Calculated properties

formula & space group & case & theory & remark & result & lab value \\
\hline
boron subarsenide (B$_6$As) & - & - & MS2 & - & electron effective mass 0.33 electron masses & - \\
LaTlSeTe & P-6m2 & - & PET-OMat-S (machine-learned potential) & without LO-TO splitting & highest zone-center phonon 167 cm⁻¹ & - \\
S7 Se3 Ta1 Ti4 & P3m1 & - & vdW-DF & doubtful: it includes the strain energy of another functional's geometry & formation energy -1.3 eV per atom & - \\
Ba2 Cu1 O3 & Immm & - & DFT-PBEsol & - & volume 17 Å³ per atom & - \\
Sr2Au2PAs & P-6m2 & - & DFT-r2SCAN & - & lattice constant a 4.419 Å; lattice constant c 8.518 Å; density 7.782 g/cm³; mean distance to the nearest neighbour 2.801 Å; shortest distance from Sr to its first shell of neighbours 3.300 Å; longest distance from Sr to its first shell of neighbours 3.347 Å & - \\
As1 Cs1 Li2 O4 & I$\bar{4}$2m & - & DFT-r2SCAN & doubtful & hole mass (harmonic mean over directions) 1.360 m_e & - \\
PbO2 & I41/amd & - & DFT-r2SCAN & - & formation energy -0.9 eV per atom & PbO2 (tetragonal, P42/mnm): formation enthalpy -277 kJ/mol \\
Co1 Pt7 & Fm$\bar{3}$m & +1% biaxial strain in the (001) plane & DFT-r2SCAN & - & spin polarisation near the Fermi level -15.65 %; largest spin moment on one atom 2.370 μB; orbital moment of the most magnetic element 0.048 μB; energy relative to the unstrained cell 2.631 meV/atom; mean in-plane stress, positive in tension 2.776 GPa & - \\
Ba3 Fe1 O9 Sn2 & P$\bar{3}$m1 & at 10 GPa & MS2 & - & magnetic moment 0.3 μB per atom & - \\
Al3 As2 B3 Sb4 & P3m1 & - & DFT-PBEsol & - & formation energy 0.2 eV per atom & - \\
H6 K2 Ni1 Pd1 & P$\bar{3}$m1 & - & PBEsol+DMFT & - & largest lasting moment of a d shell in the paramagnet 0.027 μB; largest instantaneous moment of a d shell 0.965 μB; mass enhancement of the quasiparticles 1.029 & - \\
Zr2Pt2GaAl & P-6m2 & +6.75% shear strain between [1-100] and [0001] & DFT-HSE06 & - & calculated band gap 0.0 eV & - \\